Simulation summary

compound; case; theory; remark; result
InGaZnO4 (amorphous, quench rate = 3 K/ps); "O atom (bonded to 1 In, 2 Ga and 1 Zn; 3.33 Å from the defect) at interstitial H (charge -1; as a hydroxyl; nearest metals Ga at 2.4 Å, In at 2.5 Å, In at 2.8 Å, In at 3.2 Å and Zn at 3.3 Å)"; LAK on r²SCAN geometries; "such values missed their lab check; a learned potential made the glass; it may ionize in a larger cell; metals trap two of the electrons, and in HSE06 such forms are almost never as stable as charge +1; includes a lasting rearrangement of the glass"; quadrupole coupling C_Q of ¹⁷O -1.37 MHz
Y-O bond scission in Y(OH)2(H2O)-OSi(OH)3 (Y silicate cluster model) by aqueous HF in the presence of H3O⁺; 3 further explicit waters, etchant at 1 mol/L, its parts already together, a path on which the metal first binds the new group; ωB97M-V/SMD//B3LYP-D4; "this method missed its lab check; the change with temperature is unreliable; the metal has fewer neighbors than in many solids, so may react far more easily than its film; the metal may hold too few waters; ωB97M-V's barriers on metals are below measured ones; forms with a further bridge, which can be much lower, were left out"; "Gibbs energy barrier at 80 °C (largest rise from the reactants or any minimum reached first) 53.5 kJ/mol; log10 of the Eyring rate per bond in s⁻¹ (80 °C, 1 mol/L of preassociated etchant) 5.0"